DFT results

RPBE//r²SCAN+rVV10 predicts that the reaction Br(g) → Br(surface) on Nb(110) slab, initially bare, with Br surface coverage of 4.3 atoms per square nanometre (surface unit cell of 0.92 nm²) (remark: r2SCAN+rVV10 missed its lab check) has a mean reaction energy (from zero up to this coverage) of -3.79 eV.
ωB97M-V/SMD//B3LYP-D4 predicts that the aqueous oxidation of the Si-Ge bond of Si(OH)3-Ge(SiH3)3 (a cluster model of SiGe) by peracetic acid (3 further explicit waters, etchant at 1 mol/L, multistep oxidation) (remark: this method missed its lab check; ωB97M-V's barriers for Ge and SiGe are far above those from measured etch rates) has a gas-phase electronic part of the Gibbs energy barrier at 25 °C of -16.7 kJ/mol, a continuum solvation part of the Gibbs energy barrier at 25 °C of 17.6 kJ/mol, a zero-point part of the Gibbs energy barrier at 25 °C of 11.2 kJ/mol, a thermal enthalpy part of the Gibbs energy barrier at 25 °C of -6.0 kJ/mol and an entropic (-TΔS) part of the Gibbs energy barrier at 25 °C of 68.0 kJ/mol.
RPBE predicts that La diffusing along the Σ11 (113)[1-10] STGB of fcc Rh (remark: the same calculation in r2SCAN missed its lab check) has an energy of the substitutional La above the most stable state of La there of 0.77 eV and an energy of the pair of substitutional La and a vacancy on Rh sites above the most stable state of La there of 0.00 eV.
r²SCAN (VASP) gives Ge substituting for Al at the (111) coherent twin boundary in Al$_{3}$Sc (scandium trialuminide) (Pm-3m, no. 221) (mirror-related twin domains, vs. its bulk position) (remark: not checked against measurements) a site energy (0.0 Å from the fault's middle, beside 8 Al and 4 Sc) of -0.110 eV, a site energy (2.3 Å from the fault's middle, beside 8 Al and 4 Sc) of 0.039 eV and a site energy (4.7 Å from the fault's middle, beside 8 Al and 4 Sc) of -0.009 eV.
HISS gives interstitial Ni in alpha-Al2O3 (R-3c) (net spin 2 μB at charge +2 and 1 μB at charge +1) (remark: from an extrapolated curve; such barriers missed their lab check, and real ones can be far lower) a classical capture barrier from the configuration-coordinate curves (electron capture at charge +2) of 1.32 eV.
DFT-r2SCAN gives the (0001) facet of TaSi$_{2}$ (tantalum disilicide) (P6$_{2}$22, no. 180) (C40 phase, slab thickness 19.7 Å, relaxed with 1×1 periodicity, interlayer distance at the cut 2.19 Å, Ta and Si exposed on each side, for Si lying 2.25 Å beneath the highest surface atom) an outward displacement from the bulk site of 0.02 Å, a lateral displacement from the bulk site of 0.02 Å, a Bader charge of -0.46 e and a shortest Si-Ta distance of 2.518 Å.
HISS predicts that Zn$_{Si}$ in zincblende SiGe (atomically ordered alloy, net magnetization 2 μB/cell (q = 0), 1 μB/cell (q = -1)) (remark: the spin is unsure) has a mass-weighted displacement ΔQ between the charge states (0/-1) of 1.64 amu^½ Å and a largest displacement of an atom between the charge states (0/-1) of 0.09 Å.
DD-PBE0 on HSE06 geometries gives Be on Si's site next to S on C's site in 4H-SiC (P63mc) (4H polytype, charge +1, spin 1/2, on the hexagonal site of Si and the quasi-cubic site of C, about C1 symmetry, nucleus: Si with 4 C at 1.87 to 1.89 Å, 1.87 Å from the atom with the most spin, the higher in isotropic coupling's size of 2 such) (remark: the isotropic part lacks core polarization) an isotropic ²⁹Si hyperfine coupling a of 21.8 MHz and an axial ²⁹Si hyperfine coupling b (A∥ = a + 2b) of -0.78 MHz.
optB88-vdW//rev-vdW-DF2 gives the reaction Ir(hfac)(CO)2(g) + 1/4 B2H6(g) → Ir(s) + 1/2 BH2OC(CF3)(CHC(CF3)(O))(g) + 1/2 Hhfac(g) + 2 CO(g) (Hhfac: hexafluoroacetylacetone (enol), hfac: hexafluoroacetylacetonate) (remark: this method missed its lab check, putting depositions too far uphill) an electronic reaction energy of 0.89 eV, a reaction free energy with each gas at 1 bar (200 °C) of -0.46 eV, a reaction free energy with each gas at 1 bar (300 °C) of -0.72 eV and a reaction free energy with each gas at 1 bar (400 °C) of -0.98 eV.
ωB97X-D3(BJ) predicts that gaseous WCl5(thf) (name: pentachloro(tetrahydrofuran)tungsten) has a highest Hirshfeld spin population on one Cl atom of 0.08 and a Hirshfeld spin population on the tetrahydrofuran ligand of 0.02.
HSE06 on r²SCAN geometries predicts that an O atom (bonded to 3 Zn; 3.14 Å from the defect) at an O vacancy holding one H (charge +1; as H on metal; the missing O was bonded to 1 Ga and 3 Zn; nearest metals Zn at 1.8 Å, Zn at 1.9 Å, Zn at 2.8 Å, Ga at 3.0 Å and Zn at 3.2 Å) in amorphous oxide of Ga and Zn in the atomic ratio 1:2 (remark: such values missed their lab check; a learned potential made the glass; includes a lasting rearrangement of the glass; the sign means little, as η is near 1) has a quadrupole coupling C_Q of ¹⁷O of 4.21 MHz.
r²SCAN+rVV10 predicts that AlN(0001), with OH on three in four of the top Al atoms and H2O on the rest, after adsorbing 1.0 HCl per nm² (1.00 nm² cell) (remark: a rebuilt layer, which a real surface needn't reach; the polar slab has an unscreened field; the starting surface has a lower form) has a mean Bader charge before the modification (surface N bonded to 1 H of the added atoms) of -2.49 e, a mean Bader charge after the modification (surface N bonded to 1 H of the added atoms) of -2.00 e, a mean length of the intact back bonds to Al before the modification (surface N bonded to 1 H of the added atoms) of 1.890 Å and a mean length of the intact back bonds to Al after the modification (surface N bonded to 1 H of the added atoms) of 1.901 Å.
PBEsol on HSE06 geometries predicts that a Si$_{Hf}$-Ta$_{Hf}$ pair in monoclinic hafnia (charge 0, spin 1/2, about C1 symmetry, nucleus: Ta with 7 O at 1.97 to 2.24 Å, part of the defect, 4.0 Å from the atom with the most spin) has a net spin on the atom (in its Voronoi cell) of 0.023 electrons.
r²SCAN+rVV10 gives the etch step *Ti + *OH + HCl(g) → *Ti-Cl + H2O(g) (HCl turning OH into H2O) on hydroxylated anatase TiO2(001), with 4.7 terminal OH per nm² (1.28 nm² cell) (remark: not checked against measurements) an activation barrier (from the adsorbed state) of 0.43 eV, a transition-state energy (relative to the separated reactants) of -0.10 eV and a reverse barrier (from the adsorbed products) of 0.46 eV.
LC-ωPBE-D3(BJ)/SMD//B3LYP-D4 gives the aqueous reaction Si(OH)$_{3}$-NHSiH$_{3}$ + OH⁻ (Si–N scission, SiN_x cluster model) (microsolvated with 1 extra H2O, 1 mol·L⁻¹ etchant, associative (via adduct)) (remark: this method missed its lab check; the change with temperature is unreliable; with so few waters the barrier may be far off; ωB97M-V's Si-N barriers are far below those from measured etch rates) a log10 of the Eyring rate per bond in s⁻¹ (80 °C, 1 mol/L of etchant) of 4.9.
DFT-r2SCAN predicts that an Al$_{Si}$-Al$_{Si}$ pair in sinoite (disilicon dinitride oxide) (ground-state configuration in each charge state) (remark: the supercell may bias an open shell's anisotropy; not checked against measurements) has a lowest principal value of the elastic dipole (positive if it expands the crystal) (charge -1, Fermi level at the valence band top) of 7.9 eV, a middle principal value of the elastic dipole (positive if it expands the crystal) (charge -1, Fermi level at the valence band top) of 14.9 eV and a highest principal value of the elastic dipole (positive if it expands the crystal) (charge -1, Fermi level at the valence band top) of 17.5 eV.